First-principles data

formula; system; theory; remark; infrared intensity lost (per cell, as that of one line of the same height) [km/mol]
hydroxylated (101) face of α-cristobalite SiO2 with 4.9 OH nm⁻² present as single silanols; loss peak (mostly the O-H stretch of weakly hydrogen-bonded OH bonded to Si) in the infrared difference spectrum (after less before, reacting groups only, field normal to the surface, 20 cm-1 line width) of the step Hf-O-H* + AlMe3 → Hf-O-AlMe2* + CH4 (earlier: HfCl4 binds at O-H and loses Cl as HCl, then H2O replaces the grafted group's Cl with OH, releasing HCl (three times)), 1.6 nm² per periodic cell; r²SCAN+rVV10; "not checked against measurements; the product may have lower forms"; 11